crystal	space group	case	theory	DOS at EF [states/(eV atom)]
zirconium mononitride (ZrN)	Fm-3m	isolated 1.83 nm thick (100) slab, thickness of 8 atomic planes	r2SCAN	0.306